Simulation summary

orthorhombic LaTe₂ in Pma2, orthorhombic was studied in HSE06 + SOC, where its Seebeck tensor component S_bb at 600 K without doping equals 63 μV/K and its Seebeck tensor component S_bb at 900 K without doping equals 45 μV/K.
Within r2SCAN+U, Ca2CoRuO6 in P-1 is found to have a 3d-projected electron count per Co site in the occupied bands of 6.8, a Co 3d-band center vs. VBM (occupied states) of -5.16 eV, a 4d-projected electron count per Ru site in the occupied bands of 5.6, a Ru 4d-band center vs. VBM (occupied states) of -4.33 eV, a 2p-projected electron count per O site in the occupied bands of 5.1 and an O 2p-band center vs. VBM (occupied states) of -2.96 eV.